First-principles data

ordered ScTa0.5Nb0.5O4 (P2), P2 ordering, 75% unlike pairs by DFT (PBEsol) → mean atomic volume 11.6 Å^3/atom
hafnium disulphide (P21/c) by PET-MAD-S 1.6 (machine-learned potential) → total energy with respect to the P42/nmc structure -189.9 meV/atom
Cd2PI (R3m) by PET-OMat-S+D3(BJ) (machine-learned potential) → mean atomic volume 31.2 Å^3/atom
ordered Ba0.5Ca0.5SnO3 (Pmm2) by rigid-ion Morse (force field) (remark: without LO-TO splitting) → highest optical phonon frequency at Γ 799 cm^-1
SnGeS4 (P-3m1) by HSE06 hybrid DFT → calculated smallest valence-to-conduction band gap at the same k-point 1.905 eV
CaPbNb2O6 (P4mm) by DFT (PBEsol) → electronic DOS in a window of about ±0.2 eV centered on the Fermi energy 0.311 states/eV per atom
CSi3 (P3m1), -1.2% uniaxial strain along [0001] by DFT (PBEsol) → mean transverse normal strain 0.568 %
MnFe2PdB2 (Cmm2), under biaxial strain of +1% in the (100) plane by DFT (PBEsol) → longest Fe bond length in the first coordination shell 2.801 Å, out-of-plane strain ε⊥ for the (100) orientation -0.971 %
In2SeS (P-6m2) by PBE+D3(BJ) → B0 29 GPa
LiMo3S6 (P-3m1), 4.5 GPa by GFN1-xTB (tight binding) → mean atomic volume 15.2 Å^3/atom
Cd2Sn4S3Se3 (P2/m) by MACE-MPA-0 (machine-learned potential) → B0 54 GPa
SnSiO4 (P-6m2) by DFT-LDA → crystallographic density Dx 2.664 g/cc, mean nearest-neighbour distance 1.674 Å, lattice constant a 5.707 Å, lattice parameter c 9.315 Å, average Sn-site bond length (4 nearest neighbors) 1.893 Å
ordered GaP0.4As0.6 (Cm) by DFT (PBEsol) → lattice constant a 13.05 Å, b-axis lattice constant 3.939 Å, lattice parameter c 9.647 Å, crystallographic density Dx 4.887 g/cc, mean nearest-neighbour distance 2.392 Å, conventional unit cell angle β 119.5 deg
ordered Mo0.5W0.5Se2, freestanding sheet by DFT (PBE) → enthalpy of formation -0.61 eV per atom
Zr2AgIn (P4mm) by PET-OMat-S (machine-learned potential) (remark: without LO-TO splitting) → highest optical phonon frequency at Γ 185 cm^-1
LaYAu2Bi4 (P4mm), -1% uniaxial strain along [100] by DFT (PBEsol) → calculated band gap 0.00 eV